Calculations on the gas-phase dissociative ionization e⁻ + Hf(OMe) → Hf + OCH3⁺ (rearranged) + 2 e⁻ with CCSD(T)//ωB97X-D3(BJ) (remark: not checked against measurements; an atom's spin-orbit lowering may be too small) yield a thermochemical threshold at 0 K of 12.47 eV.
Calculations on the gas-phase dissociative ionization e⁻ + ReCl3 → ReCl2⁺ + Cl + 2 e⁻ with PBE0-D3(BJ)//ωB97X-D3(BJ) (remark: not checked against measurements) yield a thermochemical threshold at 0 K of 12.15 eV.
Calculations on the gas-phase DI channel e⁻ + MoBr(CO)3 → 2e⁻ + Mo(CO)3⁺ + Br with B2GP-PLYP-D3(BJ)//ωB97X-D3(BJ) (remark: not checked against measurements) yield a thermochemical threshold at 0 K of 11.25 eV.
With CCSD(T)//ωB97X-D3(BJ), we obtain for the gas-phase dissociative electron attachment e⁻ + MoMeF5 → MoMeF4⁻ + F (remark: not checked against measurements; some of this molecule's thresholds have a large triples correction) a thermochemical threshold at 0 K of 0.36 eV.
Calculations on the dissociation of an isolated TaCl3 molecule into TaCl2 and Cl⁻ upon capture of a free electron with B2GP-PLYP-D3(BJ)//ωB97X-D3(BJ) (remark: not checked against measurements; a ground state's spin is unsure) yield a thermochemical threshold at 0 K of 1.36 eV.
With r²SCAN-D4//ωB97X-D3(BJ), we obtain for the gas-phase ion-pair formation e⁻ + nPrCHO → CH2CHO⁻ + C2H5⁺ + e⁻ (parent molecule: butanal) (remark: not checked against measurements) a thermochemical threshold at 0 K of 9.65 eV.
With r²SCAN-D4//ωB97X-D3(BJ), we obtain for the gas-phase ion-pair formation e⁻ + Ti(NMe2)3 → Ti(NMe2)2⁺ + NMe2⁻ + e⁻ (remark: not checked against measurements) a thermochemical threshold at 0 K of 8.78 eV.
Calculations on the gas-phase dissociative electron attachment e⁻ + HfF2(OH) → HfF(OH) + F⁻ with ωB97M-V//ωB97X-D3(BJ) (remark: not checked against measurements) yield a thermochemical threshold at 0 K of 3.21 eV.
Calculations on the gas-phase dissociative ionization e⁻ + SiF3(OEt) → SiF3 + OEt⁺ (rearranged) + 2 e⁻ with CCSD(T)//ωB97X-D3(BJ) (remark: not checked against measurements) yield a thermochemical threshold at 0 K of 11.81 eV.
With r²SCAN-D4//ωB97X-D3(BJ), we obtain for the gas-phase ion-pair formation e⁻ + GaMe2(OH2) → GaMe2⁻ + H2O⁺ + e⁻ (remark: not checked against measurements) a thermochemical threshold at 0 K of 11.81 eV.
With B2GP-PLYP-D3(BJ)//ωB97X-D3(BJ), we obtain for the gas-phase dissociative ionization e⁻ + ZnCl(NEtMe) → Zn(NEtMe) + Cl⁺ + 2 e⁻ (remark: not checked against measurements) a thermochemical threshold at 0 K of 17.45 eV.
Calculations on the reaction Mo(C2H4)(CO)(g) + e⁻ → Mo(CO)⁺(g) + C2H4(g) + 2e⁻ with r²SCAN-D4//ωB97X-D3(BJ) (remark: not checked against measurements; a ground state's spin is unsure) yield a thermochemical threshold at 0 K of 8.34 eV.
Calculations on the gas-phase dissociative ionization e⁻ + MoF5Cl → MoF4Cl + F⁺ + 2 e⁻ with ωB97M-V//ωB97X-D3(BJ) (remark: not checked against measurements) yield a thermochemical threshold at 0 K of 20.63 eV.
With PBE0-D3(BJ)//ωB97X-D3(BJ), we obtain for the S⁻ + Sb channel in DEA to gaseous SbS (remark: not checked against measurements) a thermochemical threshold at 0 K of 1.58 eV.
With ωB97M-V//ωB97X-D3(BJ), we obtain for the gas-phase dissociative electron attachment e⁻ + GeH3Ph → GeH2Ph + H⁻ (remark: not checked against measurements) a thermochemical threshold at 0 K of 2.73 eV.
With CCSD(T)//ωB97X-D3(BJ), we obtain for the gas-phase dissociative ionization e⁻ + Te(iPr)Cl → TeCl + iPr⁺ + 2 e⁻ (remark: not checked against measurements) a thermochemical threshold at 0 K of 9.55 eV.
Calculations on the gas-phase dissociative electron attachment e⁻ + Al(allyl)Me2 → Al(allyl)Me + CH3⁻ with B2GP-PLYP-D3(BJ)//ωB97X-D3(BJ) (remark: not checked against measurements) yield a thermochemical threshold at 0 K of 3.41 eV.
With CCSD(T)//ωB97X-D3(BJ), we obtain for the gas-phase dissociative ionization e⁻ + InMe(NCO) → In(NCO)⁺ + CH3 + 2 e⁻ (remark: not checked against measurements) a thermochemical threshold at 0 K of 9.93 eV.
With B2GP-PLYP-D3(BJ)//ωB97X-D3(BJ), we obtain for the reaction BCl2(NSi2H6)(g) + e⁻ → BCl2⁻(g) + NSi2H6(g) (remark: not checked against measurements) a thermochemical threshold at 0 K of 4.63 eV.
With r²SCAN-D4//ωB97X-D3(BJ), we obtain for the gas-phase dissociative ionization e⁻ + HNCO → CO⁺ + NH + 2 e⁻ (parent molecule: isocyanic acid) a thermochemical threshold at 0 K of 17.90 eV.
Calculations on the gas-phase ion-pair formation e⁻ + RuO2F2 → RuO2F⁺ + F⁻ + e⁻ with PBE0-D3(BJ)//ωB97X-D3(BJ) (remark: not checked against measurements; the double hybrid and the other functionals disagree; a ground state's spin is unsure) yield a thermochemical threshold at 0 K of 10.64 eV.
Calculations on the gas-phase ion-pair formation e⁻ + InH(OEt) → In(OEt)⁺ + H⁻ + e⁻ with B2GP-PLYP-D3(BJ)//ωB97X-D3(BJ) (remark: not checked against measurements) yield a thermochemical threshold at 0 K of 8.51 eV.
With B2GP-PLYP-D3(BJ)//ωB97X-D3(BJ), we obtain for the gas-phase dissociative ionization e⁻ + SeHPh → SeH⁺ + Ph + 2 e⁻ (remark: not checked against measurements) a thermochemical threshold at 0 K of 12.91 eV.
Calculations on the dissociative attachment of a free electron to RuH2F (gas phase, products RuH2⁻ and F) with CCSD(T)//ωB97X-D3(BJ) (remark: not checked against measurements; a species has a lower, rearranged form) yield a thermochemical threshold at 0 K of 3.10 eV.